Computed values

| Crystal | Space group | Functional | Elastic modulus C44 [GPa] | Poisson's ratio (Hill) | Polycrystalline longitudinal elastic wave velocity v_l [km/s] | Polycrystalline transverse sound velocity [km/s] | θ_D^el [K] |
|---|---|---|---|---|---|---|---|
| Sc4SnC2Sb | No. 187 | PBEsol | 60.86 | 0.229 | 6.094 | 3.615 | 458.0 |